Simulation summary

At the DFT (LDA) level, trigonal ordered Ga0.5Al0.5N (space group No. 156) shows a volume of 11 Å³/atom.

According to SevenNet-l3i5+D3(BJ) (machine-learned potential), rhombohedral LaYAl2O6 (space group No. 155) (+0.5% uniaxial strain along [0001]) has a volume of 11 Å³/atom.

According to PET-MAD-S 1.6 (machine-learned potential), Ba3Zr2SnO9 (space group P4/mmm) (at 4 GPa) has a volume of 14 Å³/atom.

At the DFT (PBEsol) level, tetragonal ordered Sr0.5Ca0.5TiO3 (space group No. 121) (at 12 GPa) shows a volume of 11 Å³/atom.